Computed values

a photodiode's simulation (drift-diffusion, with HSE06's gap and AMSET on r²SCAN's bands) run on MgSnAsP (I212121), wavelength: 470, thickness: 500, diameter: 20, bias: 1.2, gap: HSE06, bands: semilocal finished: quantum efficiency at a wavelength of 470 nm = 100 %, photodiode saturation current density = 8867.1 A/cm²